Simulation summary

(101)-oriented α-cristobalite SiO2 with a single-silanol surface concentration of 4.9 × 10¹⁴ cm⁻², Hf atom (in C2H7Cl2HfN2; bonded to 2 N and 2 Cl, and to 2 O of the surface) of the adsorbed product of the step O-HfCl3* + Me2NNH2 → O-HfCl2(NHNMe2)* + HCl (earlier: HfCl4 binds at O-H and loses Cl as HCl), surface coverage 0.61 nm⁻² by r2SCAN ΔSCF on r2SCAN+rVV10 geometries (remark: its lab check passed, but had no case like this; its calibration, in a metal, may not carry over; the product may have lower forms; less sure for a transition metal in a compound) -> core-level Hf 4f7/2 binding energy (from the vacuum level of the adsorbate-free surface, calibrated to one measured line) 22.34 eV
hydroxylated monoclinic HfO2(001), with 7.6 bridging OH per nm², band of the O-H stretch of weakly hydrogen-bonded OH bonded to two Hf (one mode per cell) at the reacting site before the step O-H* + (O)2HfCl2* → (O)3HfCl* + HCl (earlier: HfCl4 binds at O-H and loses Cl as HCl, then the grafted group loses Cl as HCl to another O-H; one surface proton had also moved), 1.1 nm² cell by rev-vdW-DF2 -> mean length of the stretching bonds 0.973 Å
rutile stannic oxide, bismuth substitutional on tin (BiSn), M_tot = 1 μ_B at q = 0, M_tot = 0 μ_B at q = -1 by DFT-r2SCAN (remark: such barriers missed their lab check, and real ones can be far lower) -> classical capture barrier from the configuration-coordinate curves (electron capture at charge 0) 0.13 eV, Marcus capture barrier (electron capture at charge 0) 0.13 eV, classical capture barrier from the configuration-coordinate curves (hole capture at charge -1) 0.42 eV, Marcus capture barrier (hole capture at charge -1) 0.49 eV
aqueous cleavage of the Ge-Ge bond of GeH2-Ge on an edge of a ten-atom cage cut from germanium and capped with H, as on a (100) face (a cluster model of germanium) by OH⁻, 3 extra explicit H2O, [etchant] = 1 M, direct route, no adduct by ωB97M-V/SMD//B3LYP-D4 (remark: this method missed its lab check) -> Gibbs energy of the reactant complex relative to the separated reactants (25 °C) 22.7 kJ/mol, Gibbs energy of the first transition state relative to the separated reactants (Ge-O forms, Ge-Ge breaks and H transfer, 25 °C) 81.8 kJ/mol, Gibbs energy of the intermediate relative to the separated reactants (with the bond broken and a new group on the center, 25 °C) 70.3 kJ/mol, Gibbs energy of the second transition state relative to the separated reactants (H transfer, 25 °C) 116.0 kJ/mol, Gibbs energy of the product complex relative to the separated reactants (25 °C) 54.2 kJ/mol
the gas-phase insertion VOCl3 + SiCl2 → VO(SiCl3)Cl2 by CCSD(T)//ωB97X-D3(BJ) (remark: the same calculation in ωB97M-V missed its lab check on activation energies; part of the path wasn't followed, so the barrier may be higher; its basis overbinds saddles with such heavy atoms, so the barrier is probably too low) -> transition-state enthalpy at 298 K (relative to the separated reactants, singlet path) 3.3 kJ/mol
alpha-Al2O3 (R-3c), C on O's site next to interstitial H, net spin 1 μB at charge 0 and 0 μB at charge -1 by DFT-HSE06 -> transition level above valence band (0/-1) 3.61 eV, transition level below conduction band (0/-1) 4.50 eV
hexagonal gallium(III) nitride, iron–vacancy defect pair (FeGa–VN), M_tot = 4 μ_B at q = +2, M_tot = 5 μ_B at q = +1 by HISS + one-dimensional multiphonon theory with HSE06 coupling (remark: from an extrapolated curve; such values missed their lab check badly, and real capture can be far faster) -> direct multiphonon capture cross-section at 300 K (hole capture at charge +1) 4.8e-18 cm²
Pca2₁ HfO2 with 12.5% Ti on the cation sites, biaxially strained (+2%) (001) film, single Hf28Ti4O64 SQS, coherent polarization reversal, O-crossing path through Pbcm (cation planes traversed) by r2SCAN+rVV10 -> mean travel of the anions relative to the cations 0.796 Å, effective charge of an anion over its travel -2.09 e
cubic boron nitride (F-43m, #216), magnesium–vacancy defect pair (MgB–VB), charge -1, spin 1/2, about C1 symmetry, nucleus: N with 3 B at 1.51 to 1.53 Å, with the most spin by DFT-HSE06 (remark: the ground state is unsure) -> net p spin on the atom (in its PAW sphere) 0.436 electrons
(0001) surface of hexagonal La2O3, initially bare, after adsorbing 1.7 HBr per square nanometre, 1.20 nm² surface cell by r2SCAN+rVV10 -> number of broken back bonds in the cell 0
Cl adsorbed on clean Au(111), coverage 3.4 nm⁻², removal of one surface atom as AuCl3(g), 0.87 nm² surface cell by r2SCAN+rVV10 (remark: not checked against measurements; an upper bound) -> removal energy (at the easiest site found, with any ligands taken from the surface) 4.95 eV
atomic H adsorbed on Al/Sc-terminated Al3Sc(111) precovered with 2.5 acac per nm², 2.03 nm² cell, acac: acetylacetonate by optB88-vdW//rev-vdW-DF2 (remark: the same calculation in rev-vdW-DF2 missed its lab check on clean surfaces; the clean surface's cell may differ in width) -> change in adsorption energy from the clean surface (positive if weaker) 0.12 eV
the reaction Si3H8* → SiH3SiH2* + SiH3* on Si-terminated tetragonal MoSi2(112) precovered with 8.1 Cl per nm², 1.24 nm² cell by harmonic transition-state theory on rev-vdW-DF2 (remark: this method missed its lab check on clean surfaces' barriers; the surface itself rearranges; the layer rearranges into a higher form than its reference, and a lower one may exist; the layer has a lower arrangement that the search missed; may include a further rebuilding of the surface; DFT didn't follow the whole path) -> log10 of the backward rate constant in s⁻¹ (300 °C, per site at unit coverages) -3.5
gaseous Ta(NEt)Br3, name: tribromo(ethylimido)tantalum by G0W0@ωB97X-D3(BJ)//ωB97X-D3(BJ) (remark: not checked against measurements) -> binding energy of occupied level 13 (counted from the highest, with levels of like energy grouped) 19.9 eV, binding energy of occupied level 14 (counted from the highest, with levels of like energy grouped) 23.2 eV, binding energy of occupied level 15 (counted from the highest, with levels of like energy grouped) 23.8 eV, binding energy of occupied level 16 (counted from the highest, with levels of like energy grouped) 26.6 eV
bixbyite-phase Y2O3(111) after hydroxylation, with 3.1 OH/nm² in bridging positions, surface Y atom (bonded to 6 O, and to O of the adsorbate; 1.2 Å below the adsorbate-free surface's top heavy atom) beside reacted MoO2Cl2 (split into ClMoO2 (on O and Y) and Cl (on Y)), surface coverage 0.52 nm⁻² by HSE06 ΔSCF on r2SCAN+rVV10 geometries (remark: its lab check passed, but had no case like this; its calibration, in a metal, may not carry over; other products may be lower; less sure for a transition metal in a compound) -> core-level Y 3d5/2 binding energy (from the vacuum level of the adsorbate-free surface, calibrated to one measured line) 160.44 eV
reaction Rh(EtCp)(cod)* → Rh(cyclo[CH2CH2CHCHCH2CHCHCH])(EtCp)* + H* on Rh(111) precovered with 1.3 (EtCp) per nm², 1.57 nm² cell, cod: 1,5-cyclooctadiene by harmonic transition-state theory on rev-vdW-DF2 (remark: this method missed its lab check on clean surfaces' barriers; any barrier to entering the layer is left out; may be too fast, as any rise to the separated fragments isn't counted) -> log10 of the reaction probability per collision from the gas (300 °C, if the layer doesn't block it) 0.0